LAK on r2SCAN geometries run on a-In-Zn-O (cation ratio In:Zn = 1:5), Zn atom (bonded to 4 O; 3.41 Å from the defect) at an O vacancy with one H 2.6 Å away (charge +1; as H on metal; the missing O was bonded to 1 In and 3 Zn; the metals nearest to the vacant site are Zn at 2.4 Å, Zn at 2.6 Å, Zn at 2.7 Å, In at 2.9 Å and Zn at 3.1 Å) (remark: such values missed their lab check; a learned potential made the glass; includes a lasting rearrangement of the glass; the sign means little, as η is near 1) finished: ⁶⁷Zn quadrupole coupling C_Q (eQV_zz/h) = 16.6 MHz
r2SCAN run on a-Ga-Zn-O (cation ratio Ga:Zn = 2:1), Zn atom (bonded to 3 O; to 4 O without the defect; 2.46 Å from the defect) at an O vacancy holding one H (charge +1; as H on metal; the missing O was bonded to 2 Ga and 2 Zn; nearest metals Ga at 1.7 Å, Ga at 2.2 Å, Zn at 2.5 Å, Zn at 2.5 Å and Zn at 2.9 Å) (remark: such values missed their lab check; a learned potential made the glass) finished: ⁶⁷Zn quadrupole coupling C_Q (eQV_zz/h) = 54.6 MHz, electric-field-gradient (EFG) asymmetry η = 0.14
LAK on r2SCAN geometries run on amorphous In-Ga-Zn oxide (In:Ga:Zn = 1:2:1), Zn atom (bonded to 4 O; to 6 O without the defect; 2.67 Å from the defect) at an O vacancy holding two H (charge +2; as one H on metal and a hydroxyl; the missing O was bonded to 2 Ga and 1 Zn; nearest metals Ga at 1.6 Å, Zn at 2.7 Å, Ga at 2.8 Å, Ga at 2.8 Å and Ga at 3.1 Å) (remark: such values missed their lab check; a learned potential made the glass) finished: ⁶⁷Zn quadrupole coupling C_Q (eQV_zz/h) = -15.0 MHz
LAK on r2SCAN geometries run on amorphous InGaZnO4 of low density (5.53 g/cm³), Zn atom (bonded to 4 O; 1.51 Å from the defect) at an O vacancy (charge +2; the missing O was bonded to 1 In, 1 Ga and 2 Zn; nearest metals Zn at 1.5 Å, Ga at 2.3 Å, In at 2.4 Å, Ga at 3.2 Å and Zn at 3.3 Å) (remark: such values missed their lab check; a learned potential made the glass) finished: ⁶⁷Zn quadrupole coupling C_Q (eQV_zz/h) = -17.2 MHz
HSE06 on r2SCAN geometries run on amorphous indium gallium zinc oxide with an atomic ratio of In:Ga:Zn = 4:1:1, Zn atom (bonded to 4 O; 2.28 Å from the defect) at interstitial H (charge -1; as a hydroxyl; nearest metals Zn at 2.3 Å, In at 2.6 Å, In at 2.6 Å, Zn at 2.9 Å and In at 3.0 Å) (remark: such values missed their lab check; a learned potential made the glass; it may ionize in a larger cell; metals trap two of the electrons, and in HSE06 such forms are almost never as stable as charge +1; the sign means little, as η is near 1) finished: ⁶⁷Zn quadrupole coupling C_Q (eQV_zz/h) = 21.0 MHz
r2SCAN with semicore states run on amorphous indium gallium zinc oxide with an atomic ratio of In:Ga:Zn = 1:1:4, Zn atom (bonded to 4 O at 1.88 to 2.04 Å), no defects, quench #5 (remark: such values missed their lab check; a learned potential made the glass) finished: ⁶⁷Zn quadrupole coupling C_Q (eQV_zz/h) = -26.9 MHz
LAK on r2SCAN geometries run on a-In-Zn-O (cation ratio In:Zn = 1:2), Zn atom (bonded to 3 O; to 4 O without the defect; 3.92 Å from the defect) at an O vacancy holding one H (charge -1; as H on metal; the missing O was bonded to 3 Zn; nearest metals Zn at 1.7 Å, Zn at 1.7 Å, Zn at 2.8 Å, Zn at 3.1 Å and In at 3.1 Å) (remark: such values missed their lab check; a learned potential made the glass; it may ionize in a larger cell; metals trap two of the electrons, and in HSE06 such forms are almost never as stable as charge +1; includes a lasting rearrangement of the glass) finished: ⁶⁷Zn quadrupole coupling C_Q (eQV_zz/h) = 51.3 MHz
r2SCAN run on amorphous In-Ga-Zn oxide (In:Ga:Zn = 2:3:1), Zn atom (bonded to 3 O and 1 H; to 4 O without the defect; 1.69 Å from the defect) at interstitial H (charge -1; as H on metal; nearest metals Ga at 1.7 Å, Zn at 1.7 Å, Ga at 2.5 Å, In at 3.5 Å and In at 3.6 Å) (remark: such values missed their lab check; a learned potential made the glass; usually not the lowest form at this charge; includes a lasting rearrangement of the glass) finished: ⁶⁷Zn quadrupole coupling C_Q (eQV_zz/h) = -16.7 MHz, electric-field-gradient (EFG) asymmetry η = 0.67